lone Ir ad-atom on Mg(0001)
functional: r2SCAN+rVV10
distance to the nearest Mg atom (at the easiest hop's saddle): 2.38 Å
height above the clean surface's outermost atom (at the easiest hop's saddle): 1.21 Å
magnitude of its Hirshfeld spin moment (at the easiest hop's saddle): 0.00 μB